First-principles data

## ZrPtCuZn (space group F-43m, no. 216)
r2SCAN meta-GGA results
computed band gap with SOC: 0.00 eV